- Ba₂Hf₅O₁₈Ra₄Ti [Amm2]: DFT (r2SCAN) static dielectric constant ε0 33.2
- metaboric acid [Pna2₁]: DFT (r2SCAN) static dielectric constant ε0 6.3; vs lab value: HBO2 (HBO2-II, P21/c): static permittivity 4.21 (ceramic, 94.7% dense, cold sintered, microwave frequency)
- Al₂C₅Li₂N₁₀Zn [C222₁]: B3LYP static dielectric constant ε0 14.2
- CsLiS₃Zr [Cmcm]: HSEsol static dielectric constant ε0 32.9
- CuNaS₃Si [Cc]: DFT (r2SCAN) static dielectric constant ε0 8.2
- sodium lutetium fluoride [P3]: DFT (r2SCAN) static dielectric constant ε0 8.9
- Sn3GeS4 [R3]: r2SCANh static dielectric constant ε0 18.9
- F₅LuZn [C2/c]: PBE0 static dielectric constant ε0 5.2
- MgZnSiO4 [Pnma]: DFT (r2SCAN) static dielectric constant ε0 8.5
- N₆NdPrW₂ [P2₁/m]: r2SCANh static dielectric constant ε0 20.8
- ErLiMgN₄W [Pc]: DFT (r2SCAN) static dielectric constant ε0 11.4
- Au₂LuS₂ScSe₂ [Pmc2₁]: r2SCANh static dielectric constant ε0 14.0
- rhombohedral bismuth ferrite: r2SCAN+U, with HSE06's ε∞ static dielectric constant ε0 42.3; vs lab value: static permittivity 100 (approximate value, epsilon33)
- Hf₂O₆Zr [C2/m]: r2SCAN0 static dielectric constant ε0 12.1
- AsBa₂KO₁₂Rb₂W₂ [P1̄]: DFT (r2SCAN) static dielectric constant ε0 6.9
- Ba₃BiFeO₁₂Ti₃ [R3m]: PBEsol+U static dielectric constant ε0 41.0